DFT results

- cristobalite-like GeSe2 (I-42d), I on Se's site: DD-RSH-CAM (remark: a charge may not be stable; this method missed its lab check) minimum stable charge state -3 e